{"compound": "Ta(CH₃)₃(NH)Cl₂(a) + H(a) → Ta(CH₃)₂(NH)Cl₂(a) + CH₄(a) on an ε-TaN(10-11) slab terminated by N atoms", "method": "optB88-vdW//rev-vdW-DF2", "remark": "the same calculation in rev-vdW-DF2 missed its lab check; the path may rise further; a lower path, on which other bonds change too, may exist; only an estimate, as no saddle converged", "activation barrier from the separately adsorbed reactants [eV]": 1.73}
{"compound": "the reaction ZrBr4* + AlCl2* → AlBrCl2* + ZrBr3* on Al-terminated D023-ZrAl3(110)", "method": "rev-vdW-DF2", "remark": "this method missed its lab check", "activation barrier from the separately adsorbed reactants [eV]": 0.68}
{"compound": "surface reaction Si₃H₈* + Br* → SiH₃SiH₂SiH₂* + HBr* on an Mo/Si-terminated tetragonal MoSi₂(110) slab", "method": "r²SCAN+rVV10//rev-vdW-DF2", "remark": "the same calculation in rev-vdW-DF2 missed its lab check; an adsorbate has partly split", "activation barrier from the separately adsorbed reactants [eV]": 1.28}
{"compound": "reaction H2O* + O* → 2 OH* on Al/Cu-terminated θ-CuAl2(101)", "method": "rev-vdW-DF2", "remark": "this method missed its lab check", "activation barrier from the separately adsorbed reactants [eV]": 0.13}
{"compound": "IrF₆* + B* → IrF₅* + BF* on Ir(211) predosed to 3.7 B per nm²", "system": "cell cross-section 1.09 nm^2", "method": "rev-vdW-DF2", "remark": "this method missed its lab check on clean surfaces' barriers; the barrier may be too high, as the path starts above the reactants' lowest state", "activation barrier from the separately adsorbed reactants [eV]": 0.66}
{"compound": "reaction Rh(MeCp)* + O* → Rh(cyclo[C(CH2)CHCHCHCH])* + OH* on Rh(100)", "method": "optB88-vdW//rev-vdW-DF2", "remark": "the same calculation in rev-vdW-DF2 missed its lab check; a ligand is bound by another atom than usual; an adsorbate's ring lies on the surface, and has nearly left its metal; the barrier may be far too high, as the path may not begin at the reactant's lowest pose", "activation barrier from the separately adsorbed reactants [eV]": 1.07}
{"compound": "Langmuir–Hinshelwood reaction between Si₂H₆* and Cl* giving SiH₃SiH₂* and HCl* on Si-terminated TiSi(210) (axis convention b < c < a)", "method": "r²SCAN+rVV10//rev-vdW-DF2", "remark": "the same calculation in rev-vdW-DF2 missed its lab check; an adsorbate has partly split; only an estimate, as no saddle converged", "activation barrier from the separately adsorbed reactants [eV]": 1.22}
{"compound": "reaction Ru(CH3)Cp(CO)2* + H* → Ru(CH3)(CO)2* + CpH* on Ru(0001) precovered with 10.1 H per nm²", "system": "cell cross-section 1.59 nm^2", "method": "optB88-vdW//rev-vdW-DF2", "remark": "the same calculation in rev-vdW-DF2 missed its lab check on clean surfaces' barriers; the layer rearranges into a higher form than its reference, and a lower one may exist; the search may have missed a lower arrangement of the layer; the path may rise further; only an estimate, as no saddle converged", "activation barrier from the separately adsorbed reactants [eV]": 2.71}
{"compound": "step H₂* + Cl* → HCl* + H* on Al/Sc-terminated Al₃Sc(111) at a pre-existing Cl coverage of 8.6 per nm²", "system": "cell cross-section 1.16 nm^2", "method": "r²SCAN+rVV10//rev-vdW-DF2", "remark": "the same calculation in rev-vdW-DF2 missed its lab check on clean surfaces' barriers", "activation barrier from the separately adsorbed reactants [eV]": 1.36, "reverse activation barrier from the separately adsorbed products [eV]": 0.49}
{"compound": "MoCl₅* + B* → MoCl₄* + BCl* on Mo(321) predosed to 16.2 B per nm²", "system": "cell cross-section 1.11 nm^2", "method": "RPBE//rev-vdW-DF2", "remark": "it may split as it lands; the search may have missed a lower arrangement of the layer", "activation barrier from the separately adsorbed reactants [eV]": 0.57}
{"compound": "reaction Al(CH₃)₂Cl₂* + NiCl* → Al(CH₃)Cl₂* + Ni(CH₃)Cl* on the Al-terminated Ni₂Al₃(10-11) surface", "method": "optB88-vdW//rev-vdW-DF2", "remark": "the same calculation in rev-vdW-DF2 missed its lab check; the saddle is only one stage's, and another may be higher; DFT didn't follow the whole path", "activation barrier from the separately adsorbed reactants [eV]": 0.33}
{"compound": "reaction H2O* + O* → 2 OH* on Al/Cu-terminated η2-CuAl(001) (axes b < c < a)", "method": "RPBE//rev-vdW-DF2", "activation barrier from the separately adsorbed reactants [eV]": 0.24}
{"compound": "the reaction HI* + O* → OH* + I* on Si-terminated ZrSi2(021) (axes c < a < b)", "method": "r²SCAN+rVV10//rev-vdW-DF2", "remark": "the same calculation in rev-vdW-DF2 missed its lab check", "activation barrier from the separately adsorbed reactants [eV]": 0.25}
{"compound": "reaction WOCl4* + Si* → WOCl3* + SiCl* on Si-terminated tetragonal WSi2(112) precovered with 12.1 O per nm²", "system": "cell cross-section 1.24 nm^2", "method": "RPBE//rev-vdW-DF2", "remark": "the surface itself rearranges; it may split as it lands; the layer rearranges into a higher form than its reference, and a lower one may exist; the barrier may be far too high, as the path may not begin at the reactant's lowest pose; may include a further rebuilding of the surface; a lower path may have been missed", "activation barrier from the separately adsorbed reactants [eV]": 5.51}
{"compound": "Ni(CH₂CHCH₂)₂* + H* → Ni(CH₂CHCH₂)* + CH₃CHCH₂* on Al/Ni-terminated NiAl(110) with 10.7 H·nm⁻² preadsorbed", "system": "cell cross-section 0.94 nm^2", "method": "r²SCAN+rVV10//rev-vdW-DF2", "remark": "the same calculation in rev-vdW-DF2 missed its lab check on clean surfaces' barriers; the layer rearranges into a higher form than its reference, and a lower one may exist", "activation barrier from the separately adsorbed reactants [eV]": 1.10}
{"compound": "the reaction Al(CH3)3I* + Cu* → Al(CH3)2I* + Cu(CH3)* on Cu(111)", "method": "r²SCAN+rVV10//rev-vdW-DF2", "remark": "the same calculation in rev-vdW-DF2 missed its lab check; an adsorbate has partly split; the path may rise further; only an estimate, as no saddle converged", "activation barrier from the separately adsorbed reactants [eV]": 0.27}
{"compound": "the reaction Ru(Me-amd)* + H* → Ru* + HMe-amd* on Al/Ru-terminated RuAl(110)", "system": "HMe-amd: N,N'-dimethylacetamidine, Me-amd: N,N'-dimethylacetamidinate", "method": "r²SCAN+rVV10//rev-vdW-DF2", "remark": "the same calculation in rev-vdW-DF2 missed its lab check; the saddle is only one stage's, and another may be higher; DFT didn't follow the whole path; the slab's lower magnetic state isn't used", "activation barrier from the separately adsorbed reactants [eV]": 1.98}
{"compound": "the reaction SiBr* + H* → HBr* + Si* on Si-terminated Mo5Si3(110)", "method": "RPBE//rev-vdW-DF2", "activation barrier from the separately adsorbed reactants [eV]": 2.02}
{"compound": "reaction Ni(CH2CHCH2)(Cp)* + H* → Ni(Cp)* + CH3CHCH2* on Ni-terminated δ-Ni2Si(100) (axes b < a < c) precovered with 7.6 H per nm²", "system": "cell cross-section 1.05 nm^2", "method": "rev-vdW-DF2", "remark": "this method missed its lab check on clean surfaces' barriers; the layer rearranges into a higher form than its reference, and a lower one may exist; an adsorbate's ring lies on the surface, and has nearly left its metal; the barrier may be too low, as DFT didn't follow the whole path; DFT didn't follow the whole path", "activation barrier from the separately adsorbed reactants [eV]": 0.75}
{"compound": "surface step SiH₄* + Cl* → SiH₃* + HCl* on the Si-terminated NiSi₂(111) surface carrying 9.5 preadsorbed Cl per nm²", "system": "cell cross-section 1.15 nm^2", "method": "RPBE//rev-vdW-DF2", "remark": "the surface itself rearranges; the barrier may be too high, as the path starts above the reactants' lowest state; the layer rearranges into a higher form than its reference, and a lower one may exist", "activation barrier from the separately adsorbed reactants [eV]": 3.72}
{"compound": "reaction Ni(CH2CHCH2)(Cp)* + H* → Ni(Cp)* + CH3CHCH2* on Ni(111)", "method": "rev-vdW-DF2", "remark": "this method missed its lab check; the program warned about an electronic state; the path may rise further; only an estimate, as no saddle converged", "activation barrier from the separately adsorbed reactants [eV]": 0.88}
{"compound": "reaction NiCl2* + Si* → NiCl* + SiCl* on Ni/Si-terminated NiSi(010) (axes b < a < c)", "method": "rev-vdW-DF2", "remark": "this method missed its lab check; the barrier may be too low, as DFT didn't follow the whole path", "activation barrier from the separately adsorbed reactants [eV]": 0.34}
{"compound": "the reaction Pt(CH3)3(Cp)* + O* → Pt(CH2)(CH3)2(Cp)* + OH* on Pt(111)", "method": "RPBE//rev-vdW-DF2", "activation barrier from the separately adsorbed reactants [eV]": 1.06}
{"compound": "reaction HI* + O* → OH* + I* on Sc/Si-terminated ScSi(010) (axes c < a < b)", "method": "RPBE//rev-vdW-DF2", "activation barrier from the separately adsorbed reactants [eV]": 0.03}